Calculated properties

Compound, Symmetry, Case, Theory, Remark, Result
rhombohedral ordered Hg0.2Zn0.8Se0.4Te0.6, R3m, -1.2% uniaxial strain along [11-20], PBEsol, -, V/N 26.8 Å3/atom
rhombohedral NbMoCN, R3m, at 2.5 GPa, HSE06, -, lowest Γ-point phonon frequency excluding acoustic modes (imaginary reported as negative) 171.8 cm-1
Cu3VSe3Te, R3m, on the lattice of Cu3VS3Te, PET-OMAD-S (machine-learned potential), -, lowest Γ-point phonon frequency excluding acoustic modes (imaginary reported as negative) 63.02 cm-1
hexagonal SrMgAl4, P6/mmm, -2% uniaxial strain along [11-20], vdW-DF-cx, "doubtful: the k-mesh, or the interpolation on it, may be too coarse", V/N 22.3 Å3/atom
Ga2PBi, P3m1, -, MS-PBEl, -, DOS near EF (about ±0.2 eV) 0.146 states/eV per atom
hexagonal ordered CaCuP0.5As0.5, P-6m2, -, r2SCAN+SOC, -, V/N 19.1 Å3/atom
rhombohedral MgZr2C, R-3m, -, HSEsol, -, V/N 18.4 Å3/atom
Al2Si2TeS, P2/m, -, optPBE-vdW, -, V/N 25.3 Å3/atom
CdGaSbS, R3m, -, PBEsol, -, formation energy per atom -0.36 eV per atom
trigonal ditantalum silicide, P-3m1, -2% biaxial strain in the (10-10) plane, HISS, -, V/N 17.2 Å3/atom
trigonal SrMg2P2, P-3m1, -, B3LYP, -, V/N 23.7 Å3/atom
trigonal Li2ZrP2, P-3m1, -, PBEsol, -, V/N 16.5 Å3/atom
SrPb2Bi, P4/mmm, -, vdW-DF-C09, doubtful: the differences between the cells may be largely numerical noise or rounding; without LO-TO splitting, maximum zone-center phonon frequency (no LO-TO splitting) 128 cm-1
orthorhombic ordered Cd0.5Hg0.5Te, Pmn21, -, PBEsol, -, mean Hg–neighbor distance (4 nearest neighbors) 2.830 Å
cubic CeSn3O8, Pm-3m, -, HSE06, doubtful: the cell and its end members may not have kept one structure, "energy of mixing ΔE_mix (reference states: CeO2 and SnO2, both in space group Fm-3m) 98.73 meV per atom"
hexagonal MoNiCu, P-6m2, -, LDA (VWN), -, DOS near EF (about ±0.2 eV) 0.383 states/eV per atom; Fermi-surface average of vF 4.665 10⁵ m/s